First-principles data

Calculations on O atom elimination from PtOCl2 upon gas-phase electron capture to leave the PtCl2⁻ anion with ωB97M-V//ωB97X-D3(BJ) (remark: not checked against measurements; a ground state's spin is unsure) yield a thermodynamic threshold (T = 0 K) of -1.28 eV.
Calculations on electron-attachment-induced NCO loss from gas-phase AlCl2(NCO) giving AlCl2⁻ with CCSD(T)//ωB97X-D3(BJ) (remark: not checked against measurements) yield a thermodynamic threshold (T = 0 K) of 2.87 eV.
Calculations on the appearance of O⁺ from gaseous IrOI2 under electron impact (co-products: IrI2 + 2 e⁻) with B2GP-PLYP-D3(BJ)//ωB97X-D3(BJ) (remark: not checked against measurements) yield a thermodynamic threshold (T = 0 K) of 18.44 eV.
With ωB97M-V//ωB97X-D3(BJ), we obtain for the gas-phase dissociative ionization e⁻ + CNMe → CN + CH3⁺ + 2 e⁻ (parent molecule: methyl isocyanide) a thermodynamic threshold (T = 0 K) of 14.30 eV.
Calculations on the gas-phase dissociative electron attachment e⁻ + Al(iPr) → Al + iPr⁻ with r2SCAN-D4//ωB97X-D3(BJ) (remark: not checked against measurements) yield a thermodynamic threshold (T = 0 K) of 2.68 eV.
With PBE0-D3(BJ)//ωB97X-D3(BJ), we obtain for the gas-phase dissociative electron attachment e⁻ + HfBr(NMe2) → HfBr⁻ + NMe2 (remark: not checked against measurements; the spin-orbit correction may lower a closed shell slightly too much) a thermodynamic threshold (T = 0 K) of 3.38 eV.
Calculations on F⁺ fragment ion production via e⁻ + AlF$_3$(CO) → AlF$_2$(CO) + F⁺ + 2e⁻ in the gas phase with CCSD(T)//ωB97X-D3(BJ) (remark: not checked against measurements) yield a thermodynamic threshold (T = 0 K) of 24.37 eV.
Calculations on dissociative electron capture by gaseous MoOClI to give MoOCl + I⁻ with CCSD(T)//ωB97X-D3(BJ) (remark: not checked against measurements; some of this molecule's thresholds have a large triples correction) yield a thermodynamic threshold (T = 0 K) of 0.09 eV.
Calculations on the gas-phase dissociative electron attachment e⁻ + InCpMe2 → InMe2 + Cp⁻ with ωB97M-V//ωB97X-D3(BJ) (remark: not checked against measurements) yield a thermodynamic threshold (T = 0 K) of 0.80 eV.
Calculations on the gas-phase ion-pair formation e⁻ + GeMe3(SiCl3) → GeMe3⁺ + SiCl3⁻ + e⁻ with PBE0-D3(BJ)//ωB97X-D3(BJ) (remark: not checked against measurements) yield a thermodynamic threshold (T = 0 K) of 6.75 eV.
With CCSD(T)//ωB97X-D3(BJ), we obtain for the gas-phase dissociative electron attachment e⁻ + Zr(NMe2)(OH) → Zr(NMe2) + OH⁻ (remark: not checked against measurements; a ground state's spin is unsure) a thermodynamic threshold (T = 0 K) of 3.62 eV.
Calculations on dissociative electron capture by gaseous RhOF$_2$ to give RhF$_2$ + O⁻ with B2GP-PLYP-D3(BJ)//ωB97X-D3(BJ) (remark: not checked against measurements) yield a thermodynamic threshold (T = 0 K) of 2.09 eV.
With PBE0-D3(BJ)//ωB97X-D3(BJ), we obtain for dissociative electron ionisation of isolated Nb(OH)4 (products: Nb(OH)3, OH⁺, 2 e⁻) (remark: not checked against measurements; a ground state's spin is unsure) a thermodynamic threshold (T = 0 K) of 17.53 eV.
With r2SCAN-D4//ωB97X-D3(BJ), we obtain for the gas-phase dissociative electron attachment e⁻ + MgBr(NH2) → Mg(NH2) + Br⁻ (remark: not checked against measurements) a thermodynamic threshold (T = 0 K) of 0.88 eV.
Calculations on the gas-phase dissociative ionization e⁻ + TaO2I → TaO2⁺ + I + 2 e⁻ with ωB97M-V//ωB97X-D3(BJ) (remark: not checked against measurements) yield a thermodynamic threshold (T = 0 K) of 11.77 eV.
With CCSD(T)//ωB97X-D3(BJ), we obtain for the gas-phase dissociative electron attachment e⁻ + AlMe2(OiPr) → AlMe2⁻ + OiPr (remark: not checked against measurements) a thermodynamic threshold (T = 0 K) of 4.20 eV.